Simulation summary

formula & symmetry & system & method & mean distance to the nearest neighbour [Å] & distance between the film's outermost nuclei [Å] & shortest distance between two atoms [Å] \\
\hline
W2VGeSi5 & I4mm & (110) surface plane, d_slab = 6.8 Å & DFT-r2SCAN & 2.510 & 4.807 & 2.458 \\